Calculated properties

At the r²SCAN level, Mo on Ti's site at the coherent twin boundary through the cations on (111) in TiN (space group Fm-3m) shows a Bader charge of Mo (on the site nearest the fault plane) of 1.35 e, a distance from Mo to its nearest atom (on the site nearest the fault plane) of 2.162 Å, a Bader charge of Mo (far from the fault) of 1.45 e, a distance from Mo to its nearest atom (far from the fault) of 2.167 Å and a relaxation volume (far from the fault) of 1.0 Å³.
At the optB88-vdW//r2SCAN+rVV10 level, the reaction [C4H9S]* + Ru(EtCp)(dmpd) → dmpd* + [C4H9S]Ru(EtCp) (Ru(EtCp)(dmpd) = (2,4-dimethylpentadienyl)(ethylcyclopentadienyl)ruthenium) at a full inhibitor layer of butanethiol (bound by BuSH → C4H9S* + ½ H2; 5.7 per nm²), less one molecule per cell, on clean Ru(0001) surface (1.57 nm² cell) (remark: not checked against measurements; a higher saddle may lie on the way; from a constrained structure, not a true saddle) shows a transition-state energy (relative to the separated reactants) of 2.81 eV and an activation barrier (from the adsorbed state) of 3.64 eV.
According to r2SCAN ΔSCF on r2SCAN+rVV10 geometries, a C atom (bonded to 3 H and C) of intact adsorbed HexSH on Mo(110) surface with a 1/2 ML (2×1) oxygen overlayer in threefold sites (coverage 0.89 per nm²) (remark: its lab check passed, but had no case like this; at best metastable, as a reacted form is lower; the hole is probably overscreened in this small cell) has a core-level C 1s binding energy (from the Fermi level, calibrated to one measured line) of 284.45 eV.
At the ωB97M-V//ωB97X-D3(BJ) level, the gas-phase dissociation BMe3(NMe3)⁺ → BMe3 + NMe3⁺ (remark: not checked against measurements) shows a dissociation energy at 0 K of 0.25 eV.
According to r2SCAN with spin–orbit coupling, CrB-type SrSi (space group Cmcm) (r2SCAN structure, axes c < a < b) has a product ρλ of resistivity and mean free path (constant mean free path, along a) of 50.0 ×10⁻¹⁶ Ω m², a product ρλ of resistivity and mean free path (constant mean free path, along b) of 90.3 ×10⁻¹⁶ Ω m², a product ρλ of resistivity and mean free path (constant mean free path, along c) of 27.8 ×10⁻¹⁶ Ω m² and a product ρλ of resistivity and mean free path (constant mean free path, from the conductivity's mean over directions) of 44.7 ×10⁻¹⁶ Ω m².
At the r²SCAN level, an N DB with two Si back bonds near the Si2N2O/(001) Si interface (4.7 Å into the amorphous Si2N2O from interface 2, total charge 0, reaction: N-H + H′2 → N-H′ + HH′) (remark: one path at one site in one model; not checked against measurements) shows an energy of the initial state relative to the neutral passivated site alone and H2 in the gas of 0.80 eV, an energy of the transition state relative to the neutral passivated site alone and H2 in the gas of 3.52 eV and an energy of the final state relative to the neutral passivated site alone and H2 in the gas of 0.80 eV.
According to harmonic transition-state theory on r2SCAN+rVV10//rev-vdW-DF2, CH2C(CH2)OH* → CH2C(CH2)O* + H* on Ir(111) (remark: the same calculation in rev-vdW-DF2 missed its lab check on barriers) has a log10 of the forward rate constant in s⁻¹ (200 °C) of 9.7, a log10 of the forward rate constant in s⁻¹ (300 °C) of 10.2, a log10 of the forward rate constant in s⁻¹ (400 °C) of 10.5 and a log10 of the backward rate constant in s⁻¹ (300 °C, per site at unit coverages) of 5.0.
According to r2SCAN+rVV10, the reaction SiH3CH3(g) → SiH2CH3* + H* (dissociative adsorption) at neighbouring atoms of two dimers in one row (bare Si and bare Si) on bare silicon (001) wafer surface, 2×1 reconstructed (2.36 nm² cell) (remark: not checked against measurements) has an adsorption energy before reaction (negative if bound) of -0.61 eV.
According to transition-state theory on optB88-vdW//r2SCAN+rVV10, tetrakis(dimethylamido)hafnium adsorbed on a full inhibitor layer of aniline (bound by aniline + OH* → C6H6N* + H2O; 4.3 per nm²) on a-InGaZnO4 slab with 6.9 surface OH per nm² (1.16 nm² cell, gas at 10 Pa) (remark: not checked against measurements; one patch of a glass that a learned potential made; the slab has a lower form; with estimated vibrations) has a log10 of the equilibrium fractional coverage by the intact molecule, ignoring reactions (250 °C) of -5.8.
At the transition-state theory on HSE06-D3(BJ)//r2SCAN+rVV10 level, the etch step SOCl2(g) → Cl (on 3 Mo) + SOCl (near the surface, with no covalent bond to it) (SOCl2 breaking its S-Cl bond) on monolayer MoS2, with one top S in 16 missing (1.40 nm² cell) (remark: not checked against measurements; the path was followed in a higher electronic state) shows a log10 of the rate of crossing the barrier in s⁻¹ (from the gas at 1 Torr, per free site, 25 °C) of 4.5, a log10 of the rate of crossing the barrier in s⁻¹ (from the gas at 1 Torr, per free site, 250 °C) of 3.0, a log10 of the rate of crossing the barrier in s⁻¹ (from the gas at 1 Torr, per free site, 600 °C) of 2.5, a log10 of the rate constant of crossing the barrier in s⁻¹ (from the adsorbed state, 25 °C) of 7.2, a log10 of the rate constant of crossing the barrier in s⁻¹ (from the adsorbed state, 250 °C) of 9.3 and a log10 of the rate constant of crossing the barrier in s⁻¹ (from the adsorbed state, 600 °C) of 10.5.
According to harmonic transition-state theory on rev-vdW-DF2, CH3O* → CH3* + O* on Pt(111) (remark: this method missed its lab check on barriers) has a log10 of the forward rate constant in s⁻¹ (200 °C) of -1.1, a log10 of the forward rate constant in s⁻¹ (300 °C) of 1.4, a log10 of the forward rate constant in s⁻¹ (400 °C) of 3.1 and a log10 of the backward rate constant in s⁻¹ (300 °C, per site at unit coverages) of -2.1.
At the HISS level, As on N's site in β-Si3N4 (space group P63/m) (on the N site with 3 Si neighbours at a mean 1.74 Å, net spin 1 μB at charge -1 and 0 μB at charge -2, in a metastable form at charge -2) (remark: one charge is never the lowest (negative U); this method missed its lab check) shows a transition level above valence band (-1/-2) of 5.82 eV and a transition level below conduction band (-1/-2) of 0.80 eV.
According to PBEsol + Kubo-Greenwood, randomly distributed O interstitials in TiSi2 (space group Cmcm) (3.0 per 100 lattice sites, atoms at rest, averaged over directions) (remark: not checked against measurements) has a residual resistivity of 88.0 μΩ cm and a residual resistivity per defect concentration of 29 μΩ cm per % of sites.
According to r2SCAN+rVV10//rev-vdW-DF2, the reaction Co(NO)* → Co* + NO* on Co/Si-terminated CoSi(100) (remark: the same calculation in rev-vdW-DF2 missed its lab check; the energy of spin polarization is rev-vdW-DF2's; an earlier saddle may be higher; the slab's lower magnetic state isn't used) has an activation barrier from the adsorbed reactant of 0.84 eV.
According to r²SCAN, the polar Pca2₁ phase of Hf0.5Zr0.5O2 with 3.12 cat.% Ce (stress-free, one quasi-random Zr16Hf15CeO64 cell, uniform polarization reversal with the polar and spacer layers swapping roles) (remark: not checked against measurements; another path to the same state is lower) has a switching barrier of 65.3 meV per formula unit.
According to LAK on r2SCAN geometries, a 3C-SiC crystal (F-43m) with 1.8×10²¹ bismuth atoms per cubic centimeter incorporated on 3.7% of its silicon sites (periodic array of neutral dopants, at the undoped r2SCAN lattice, no spin-orbit coupling) (remark: not checked against measurements) has a mean energy of the Bi s level in the conduction band (above the valence band edge) of 3.82 eV, a bottom of the Bi s level in the conduction band (above the valence band edge) of 3.34 eV, a top of the Bi s level in the conduction band (above the valence band edge) of 4.27 eV, a filling of the Bi s level in the conduction band of 0.0 % and a share on Bi of the Bi s level in the conduction band of 32 %.
At the CCSD(T)//ωB97X-D3(BJ) level, the gas-phase dissociative electron attachment e⁻ + Et2S2 → CH3CHSSCH2CH3⁻ + H (parent molecule: diethyl disulfide) (remark: not checked against measurements) shows a thermochemical threshold energy at 0 K of 2.34 eV.
At the ωB97M-V//ωB97X-D3(BJ) level, the gas-phase dissociative ionization e⁻ + Si(OMe)3(O2CH) → Si(OMe)2(O2CH) + OCH3⁺ (rearranged) + 2 e⁻ (remark: not checked against measurements) shows a thermochemical threshold energy at 0 K of 12.16 eV.
According to HSE06, a vacancy of Ge in rutile GeO2 (space group P42/mnm) (charge -2, spin 1, about Ci symmetry, nucleus: O with 3 Ge at 1.88 to 1.93 Å, 2.48 Å from the atom with the most spin, mean of 2 alike) has a net p spin on the atom (in its PAW sphere) of 0.060 electrons.
According to r2SCAN+rVV10, w-GaN:Er with Er at 41.7% of cation sites (stress-free, one quasi-random Ga28Er20N48 cell, single domain) (remark: not checked against measurements) has a piezoelectric constant e33 of 1.94 C/m², a piezoelectric constant e31 of -0.61 C/m², a piezoelectric constant e15 of -0.32 C/m² and a piezoelectric constant e31,f of a clamped film of -1.83 C/m².
According to ωB97M-V/SMD//B3LYP-D4 with no outer waters, [Mn(O2)(H2O)4]⁺ dissolved in water (distorted octahedral, quintet, ligand bound by 2 O; ligand, in any protonation state: peroxide) (remark: spin-contaminated) has a HOMO energy of -9.190 eV, a LUMO energy (may be a diffuse state) of -0.425 eV, a continuum solvation energy of -416.3 kJ/mol and a dipole moment (about the center of mass) of 16.38 D.
At the PBE0-D3(BJ)//ωB97X-D3(BJ) level, the unimolecular decomposition of InCl2(OSiH3)(g) to InCl(OSiH3)(g) and Cl(g) (remark: not checked against measurements) shows a bond dissociation energy at 0 K of 3.61 eV.
According to r2SCAN on HSE06 geometries, a complex of the F interstitial and the F interstitial (F_i–F_i) in bixbyite In2O3 (charge -1, spin 1/2, about C1 symmetry, nucleus: F with 3 In at 2.19 to 2.26 Å and 3 O at 2.45 to 2.48 Å, part of the defect, 5.3 Å from the atom with the most spin) has a net spin on the atom (in its Voronoi cell) of 0.001 electrons.
At the rev-vdW-DF2//r2SCAN+rVV10 level, the etch step (*O)SiF3 + HF(g) → *OH + SiF4(g) (HF breaking the last Si-O back bond, with a neighbouring group of the surface as the proton's relay; once the site has reacted with 2 HF) on amorphous SiO2 with 4.1 OH per nm² (at a site where one Si atom starts bonded to F at 1.56, F at 1.57, F at 1.57, O at 1.60 Å, 1.45 nm² cell) (remark: r2SCAN+rVV10 missed its lab check on barriers; a lower path may exist; one patch of a glass that a learned potential made; one site of one small amorphous model; the surface is metastable, as it has a lower form) shows an activation barrier (from the adsorbed state) of 0.80 eV, a transition-state energy (relative to the separated reactants) of 0.22 eV and a reverse barrier (from the adsorbed products) of 0.70 eV.
According to B2GP-PLYP-D3(BJ)//ωB97X-D3(BJ), the gas-phase dissociation Y(MeCp)2 → Y(MeCp) + MeCp (remark: not checked against measurements; a ground state's spin is unsure) has a bond dissociation energy at 0 K of 4.19 eV.
At the r2SCAN+rVV10 level, a full inhibitor layer of butanethiol (bound by BuSH + OH* → C4H9S* + H2O) on amorphous HfO2 with 6.7 OH per nm² (1.19 nm² cell, 3.3 molecules per nm²) (remark: one patch of a glass that a learned potential made) shows a diameter of the widest opening once the most weakly held molecule is removed of 3.7 Å, a fraction of the surface covered by the molecules' van der Waals spheres of 0.88, a diameter of the widest opening of 2.2 Å and a mean height of the molecules' top atoms above the surface of 4.1 Å.
According to RPBE//rev-vdW-DF2, Al(C2H5)(CH3O)(a) → Al(C2H5)(a) + CH3O(a) at the Al-terminated Al3Ta(110) surface (remark: the saddle has no imaginary mode on a rigid slab) has an activation barrier from the adsorbed reactant of 0.60 eV.
According to HISS, an Au-on-Ga substitution (Au_Ga) in zinc-blende GaP (net spin 1 μB at charge -1 and 0 μB at charge -2) (remark: such barriers missed their lab check, and real ones can be far lower) has a Marcus capture barrier (electron capture at charge -1) of 2.21 eV and a Marcus capture barrier (hole capture at charge -2) of 1.59 eV.
At the PBE0-D3(BJ)//ωB97X-D3(BJ) level, the gas-phase ion-pair formation e⁻ + GeCl4(PMe3) → GeCl3(PMe3)⁺ + Cl⁻ + e⁻ (remark: not checked against measurements) shows a thermochemical threshold energy at 0 K of 5.40 eV.
At the ωB97M-V/C-PCM//B3LYP-D4 level, the aqueous cleavage of the B-O bond of B(OH)F-OSi(OH)3 (a cluster model of borosilicate glass) by acid hydrolysis with H3O⁺ (3 further explicit waters, etchant at 1 mol/L, an alternative to the lowest path found, associative path) (remark: this method missed its lab check; probably too high, as the hydronium must stay beside the bond) shows a Gibbs energy barrier at 25 °C (largest rise from the reactants or any minimum reached first) of 72.7 kJ/mol.
At the transition-state theory on r2SCAN+rVV10 level, one Kr atom in sp²-hybridized amorphous BN (remark: not checked against measurements; the glass is a bond-switching model; uncertain by an order of magnitude or more; a real film may be far more permeable) shows a log10 of the permeability in mol/(m s Pa) (dilute gas, 25 °C, median over 5 cells) of -94.3, a log10 of the permeability in mol/(m s Pa) (dilute gas, 200 °C, median over 5 cells) of -64.8 and a log10 of the permeability in mol/(m s Pa) (dilute gas, 400 °C, median over 5 cells) of -49.9.
At the transition-state theory on ωB97M-V//r2SCAN+rVV10 level, the reaction O-[C5H13O2Si]* + MoO2Cl2 → O-MoOCl2(O[C5H13O2Si])* at a full inhibitor layer of trimethoxy(propyl)silane (bound by Si(nPr)(OMe)3 + H* → SiC5H13O2* + CH4O; 2.0 per nm²), less one molecule per cell, on a-TiO2 slab with 4.1 surface OH per nm² (1.46 nm² cell, gas at 10 Pa) (remark: not checked against measurements; from a constrained structure, not a true saddle; one patch of a glass that a learned potential made; other bonds change too; the product can fall back, so it assumes a further step that takes 1 s; with estimated vibrations) shows a log10 of the net rate per site in s⁻¹, ignoring competing reactions (250 °C) of -7.9, a log10 of the net rate per site in s⁻¹, ignoring competing reactions (400 °C) of -9.1 and a log10 of the net rate per site in s⁻¹, ignoring competing reactions (550 °C) of -9.9.